1. orthorhombic MgCuP (space group Pnma): r2SCAN+rVV10 Wulff-averaged surface energy 1.07 J m⁻², surface area fraction of the dominant form on the equilibrium crystal shape 30 %, Wulff shape flatness 1.01, elongation of the equilibrium crystal shape 1.19, sphericity of the equilibrium crystal shape 0.94, formation energy of a 5 nm nanoparticle -0.392 eV atom⁻¹